MACE-MPA-0 (machine-learned potential) gives V4CrMn (space group P4/mmm) an E$_{form}$ of -0.17 eV per atom.
r²SCAN+SOC gives Rh2AgAu3Zn6 (space group I4mm) an E$_{form}$ of -0.30 eV per atom.
SevenNet-0 (machine-learned potential) gives Rh1 Sn1 Y2 (space group P2$_1$/m) (remark: doubtful: it relaxed to a cell whose proportions differ from the given one's by over 8%) an E$_{form}$ of -0.80 eV per atom.
r2SCAN predicts that ordered Hf$_{0.5}$Ti$_{0.5}$Cr$_3$C$_2$N$_2$ (space group P$\bar{1}$) has an E$_{form}$ of -0.39 eV per atom.
SevenNet-l3i5 (machine-learned potential) gives Fe3Co (space group P4/nmm) an E$_{form}$ of -0.12 eV per atom.
LDA gives BaSi$_2$ (barium silicide) (space group P4$_3$32) (remark: doubtful: it includes the strain energy of another functional's geometry) an E$_{form}$ of -0.42 eV per atom. Experiment gives BaSi2 (Pnma) a formation enthalpy of -36.6 kcal/mol, or -0.529 eV/atom (298 K).
r2SCAN predicts that Ag1 Cd1 Ti4 (space group Pmmn) has an E$_{form}$ of -0.06 eV per atom.
MS1 predicts that ordered Pt$_5$Zn$_{0.5}$Hg$_{0.5}$Al$_2$ (space group Immm) (remark: doubtful: it includes the strain energy of another functional's geometry) has an E$_{form}$ of -0.76 eV per atom.